Calculated properties

[PBE] orthorhombic ordered Cd0.4Hg0.6Se0.4Te0.6(100) surface in Imm2, 4.5 Å film: computed smallest direct gap = 1.606 eV
[HSE06] orthorhombic CsHClF(010) surface in Ima2, 3.4 Å film: ionization energy = 7.53 eV
[PBE] orthorhombic YScInN3 in Imm2: formation energy = -1.04 eV/atom
[PET-OMat-S (machine-learned potential)] monoclinic ordered Ge0.5SiSn0.5C(010) surface in Cm, 3.5 Å film: surface energy = 0.81 J/m2